Computed values

trigonal chromium nickel antimonide (Cr3NiSb4) (P-3m1), (10-10) surface, 10.3 Å thick film; LDA; net spin moment: 1.1 μB/atom
LaAgCoGe2 (I-4m2), (100) surface, 8.4 Å film; PBEsol; net spin moment: 0.2 μB/atom
tetragonal RuFe2Ni intermetallic (P4/mmm); PBEsol; net spin moment: 1.3 μB/atom
tetragonal rubidium iron arsenide (RbFe2As2) (I4/mmm); PBEsol; net spin moment: 0.3 μB/atom
trigonal manganese palladium telluride (MnPdTe2) (P-3m1), (10-10) surface, 10.7 Å thick film; LDA; net spin moment: 0.9 μB/atom
CoCu (R-3m), (11-20) surface, 3.7 Å film; PBE+rVV10L; net spin moment: 0.9 μB/atom
iron rhodium, thin film exposing the (110) face, approximately 10 Å thick, with Al on the outermost Fe sites; PBE; net spin moment: 1.3 μB/atom
tetragonal Mo6MnFeAl4 intermetallic (I4mm); LDA; net spin moment: 0.0 μB/atom
fcc cobalt(0 0 1) surface, 8.8 Å thick film; vdW-DF-cx; net spin moment: 1.7 μB/atom
orthorhombic hafnium titanium chromium nitride (Hf3Ti3Cr2N8) (Immm); WC; net spin moment: 0.3 μB/atom
tetragonal Ru2PtCoAl2 intermetallic (P4mm); r2SCAN; net spin moment: 0.6 μB/atom
trigonal platinum chromium antimonide (PtCrSb2) (P-3m1); PBEsol; net spin moment: 0.8 μB/atom
rhombohedral cobalt trifluoride(10-10) surface (R-3c), 4.4 Å thick film; PBE (remark: not the ground state; doubtful); net spin moment: 1.0 μB/atom
CoFe, (110) film, about 10 Å thick, with Al for the outermost Fe; r2SCAN; net spin moment: 1.6 μB/atom
hexagonal gadolinium oxide(0001) surface (P-3m1), 11.7 Å thick film; PBE; net spin moment: 2.8 μB/atom
trigonal CSiSnTi (P3m1); PBEsol; net spin moment: 0.3 μB/atom
monoclinic neodymium lanthanum bromide (NdLaBr4) (C2/m), 2D form, 1L; PBE+D3(BJ); net spin moment: 0.7 μB/atom
nickel oxide, thin film exposing the (001) face, with a thickness of about 8 Å; PBE (remark: not the ground state); net spin moment: 0.9 μB/atom
NiAs-type chromium antimonide (P63/mmc); LDA; net spin moment: 1.3 μB/atom
trigonal CoPtCu intermetallic (P3m1), (11-20) surface, 6.6 Å thick film; PBEsol; net spin moment: 0.8 μB/atom
cubic iron nickel oxide (Fe3NiO4) (Pm-3m); revTPSS; net spin moment: 1.8 μB/atom
orthorhombic FeNi2Zn intermetallic (Pmmm), (1 1 0) surface, 8.1 Å thick film; PBE; net spin moment: 0.9 μB/atom
rhombohedral Ni2Cu3 intermetallic (R-3m), (10-11) surface, 8.7 Å thick film; RPBE; net spin moment: 0.1 μB/atom
TiAu2 (I4/mmm), (001) surface, 12.7 Å film; PBEsol; net spin moment: 0.1 μB/atom